With PET-OMat-S (machine-learned potential), we obtain for a neutral palladium interstitial in Ti2Pd2InSb (#43) (24-atom cell, from the pure elements) a formation energy of -0.03 eV.
With HSE06 hybrid DFT, we obtain for a neutral tungsten-on-beryllium antisite defect (site 2 of 2) in hexagonal Laves phase Be2W (36-atom cell, Be-rich) (remark: doubtful: it includes the strain energy of another functional's geometry) a formation energy of 4.99 eV.
With r²SCAN+SOC, we obtain for a neutral Al-on-Mg antisite (site 2 of 2) in Mg3Pd12Al (P4/mmm) (32-atom cell, from the pure elements) (remark: doubtful: it includes the strain energy of another functional's geometry) a formation energy of -0.60 eV.
Calculations on a neutral phosphorus-on-arsenic antisite defect in Cs2Sr2PAs (#99) (24-atom cell, from the pure elements) with DFT (PBEsol) yield a formation energy of 0.19 eV.
With DFT (PBEsol), we obtain for a neutral tungsten-on-molybdenum antisite defect in TaNb2W4Mo (#47) (32-atom cell, from the pure elements) a formation energy of 0.10 eV.
With rVV10, we obtain for a neutral fluorine-site vacancy (site 3 of 3) in CrF5 (#15) (36-atom cell, Cr-rich) a formation energy of -1.52 eV.
Calculations on a neutral phosphorus-site vacancy (4-fold site) in Ca2ScPt7P3 (#119) (26-atom cell, from the pure elements) with DFT-LDA (remark: doubtful: it includes the strain energy of another functional's geometry) yield a formation energy of 3.89 eV.
With DFT (PBEsol), we obtain for a neutral zinc-on-magnesium antisite defect (site 2 of 2) in MgZnO2 (#113) (32-atom cell, from the pure elements) a formation energy of 2.29 eV.
With DFT (PBEsol), we obtain for a neutral antimony-site vacancy (site 3 of 4) in In3Ga4Sb7 (#119) (28-atom cell, from the pure elements) a formation energy of 2.84 eV.
With r²SCAN+D4, we obtain for a neutral selenium-on-tellurium antisite defect in Cd8S5SeTe2 (#25) (32-atom cell, from the pure elements) (remark: doubtful: it includes the strain energy of another functional's geometry) a formation energy of -0.47 eV.
With PET-OMAD-S (machine-learned potential), we obtain for a neutral scandium-site vacancy in YScTe (#129) (24-atom cell, from the pure elements) a formation energy of 0.49 eV.
Calculations on a neutral Co-on-W antisite in WCo2Ni (P4/mmm) (32-atom cell, from the pure elements) with optB88-vdW (remark: doubtful: it includes the strain energy of another functional's geometry) yield a formation energy of 0.53 eV.